With r²SCAN on HSE06 geometries, we obtain for a defect pair of oxygen-site chlorine and interstitial oxygen (Cl_O–O_i) in monoclinic ZrO2 (charge -2, spin 1/2, on the O site with 3 Zr at a mean 2.09 Å, about C1 symmetry, nucleus: Zr with 7 O at 2.06 to 2.28 Å, 3.15 Å from the atom with the most spin) (remark: not checked against measurements) a C_Q(⁹¹Zr) of -11.6 MHz.

Calculations on a defect pair of oxygen-site carbon and oxygen-site carbon (C_O–C_O) in HfZrO4 [Pc] (polar orthorhombic phase, Hf and Zr in alternate (001) planes, charge +1, spin 1/2, on the O site with 2 Hf and 2 Zr at a mean 2.19 Å and the O site with 2 Hf and 2 Zr at a mean 2.19 Å, about C1 symmetry, nucleus: Zr with 5 O at 2.04 to 2.25 Å and 2 C at 2.24 to 2.27 Å, 2.24 Å from the atom with the most spin) with PBEsol on HSE06 geometries (remark: not checked against measurements; this charge is never the stable one; the sign means little, as η is near 1) yield a C_Q(⁹¹Zr) of 32.9 MHz.